With PBE, we obtain for a (11-20) slab of BeGeAs2 (R3m) (thickness t = 7.7 Å) an electron affinity of 4.68 eV. With PBE, we obtain for a (100) slab of ordered Hf0.5Ti0.5O2 (P2_1) (thickness t = 4.9 Å) an electron affinity of 4.62 eV.